Computed values

We ran PET-MAD (a learned potential) on Be diffusing via the O-Si⁴⁺-O path in amorphous SiO2 at a strain of -4.0% (model A, site 80, Si-O-Si bond angles of 138° and 171°) and found that its E_f (relative to the atom in c-Si) is 0.879 eV and its reaction energy of the hop is 0.145 eV.
When the F-doped W Σ3(111) GB (substitution at the open site) is calculated with PET-MAD (a learned potential), the E_seg per defect is -2.99 eV, the grain-boundary energy γ_GB is -0.384 J/m^2 and the grain-boundary free volume is 0.640 Å.
We ran kinetic Monte Carlo on r2SCAN (VASP) on O/Rh(111) after exposure to 100 L of O2 at 250 K and found that its surface coverage of O atoms is 0.35 ML.
We ran PET-MAD (a learned potential) on B hopping along Si²⁺-O-Si⁴⁺ at a Si(001)/SiO2 interface, model B (across 21: Si-O-Si 150°) and found that its reaction energy of the hop is 0.123 eV and its migration barrier is 1.10 eV.
We ran the mean of r2SCAN and BEEF-vdW on O2 on the osmium (0001) surface at an oxygen coverage of 3/8 monolayer (oxygen placed next to the pair) and found that its O2 dissociation barrier height is 0.00 eV and its O2 dissociative adsorption energy E_ads is -3.52 eV.
When O/Ru(0001) after exposure to 10 L of O2 at 300 K is calculated with kinetic Monte Carlo on PET-MAD (a learned potential), the surface coverage of O atoms is 0.76 ML.
We ran HSE06 (CP2K, on relaxed structures) on Si diffusion at the SiO2/Si(111) interface via the O–Si⁴⁺–O path (model A, hop around site 16, ∠Si–O–Si = 139° and 152°) and found that its E_f (relative to the atom in c-Si) is 4.22 eV, its reaction energy of the hop is 0.513 eV and its migration barrier is 2.22 eV.
When the Sn-on-Si substitution with 6 Ti and 2 Si neighbours in the film of the a-Ti0.62Si0.38-on-Si contact (site 4, sample 2) is calculated with PET-MAD (a learned potential, unrelaxed), the ΔE_seg (bulk reference) is 0.579 eV.